First-principles data

| Compound | System | Method | Remark | Lower limit of log10 of the uptake rate on TiN(100) over that on SiO2 at 150 °C | Lower limit of log10 of the uptake rate on TiN(100) over that on SiO2 at 250 °C | Lower limit of log10 of the uptake rate on TiN(100) over that on SiO2 at 350 °C | log10(r_TiN(100)/r_SiO2) upper bound (150 °C) | log10(r_TiN(100)/r_SiO2) upper bound (250 °C) | log10(r_TiN(100)/r_SiO2) upper bound (350 °C) |
|---|---|---|---|---|---|---|---|---|---|
| TiN(100) (bare) versus OH-terminated a-SiO2 at 4.1 per nm² | initial uptake of bis(cyclopentadienyl)ruthenium after the inhibitor trimethoxy(propyl)silane (100 Pa; a layer with a one-molecule gap in each cell wherever it stays), under 10 Pa of precursor | transition-state theory on rev-vdW-DF2//r2SCAN+rVV10 (no better than guessing on published processes) | this method missed its lab check on sticking probabilities; first steps on ideal surfaces, not a film's selectivity; one patch of a glass that a learned potential made; the limits are for a further step that takes 1 s or no time; the slab has a lower form; this approach missed its lab check on selectivity; uptake on TiN(100) may be too high | 5.2 | 3.4 | 2.3 | 10.3 | 7.5 | 5.7 |